Calculated properties

formula	space group	functional	result
Al2LaO7Sr2	I4/mmm	r2SCAN meta-GGA	field gradient Vzz (Sr) -2.21 ×10²¹ V/m²; field gradient's asymmetry (Sr) 0.00; quadrupole coupling size (Sr) 16.3 MHz; highest NQR line (Sr) 2.71 MHz; field gradient Vzz (La) -0.92 ×10²¹ V/m²; field gradient's asymmetry (La) 0.00
Bi2La4Sn	I-42d	r²SCAN+rVV10	field gradient Vzz (Bi) 16.6 ×10²¹ V/m²; field gradient's asymmetry (Bi) 0.50; quadrupole coupling size (Bi) 170 MHz; highest NQR line (Bi) 27.7 MHz